When NaGaTeSe [Cc] is calculated with r²SCAN+rVV10, the principal EFG component Vzz at the Na site is 0.61 ×10²¹ V/m², the quadrupole asymmetry parameter for sodium is 0.86, the unsigned quadrupole coupling constant (QCC) of Na is 1.54 MHz, the highest pure quadrupole resonance frequency of sodium is 0.860 MHz, the principal EFG component Vzz at the Ga site is 3.76 ×10²¹ V/m² and the quadrupole asymmetry parameter for gallium is 0.33. When Sr₂Ag(BO₃)₂ [C2/m] is calculated with DFT (r2SCAN), the principal EFG component Vzz at the Ag site is 6.98 ×10²¹ V/m², the quadrupole asymmetry parameter for silver is 0.99, the principal EFG component Vzz at the Sr site is 4.91 ×10²¹ V/m², the quadrupole asymmetry parameter for strontium is 0.58, the unsigned quadrupole coupling constant (QCC) of Sr is 36.2 MHz and the highest pure quadrupole resonance frequency of strontium is 5.86 MHz.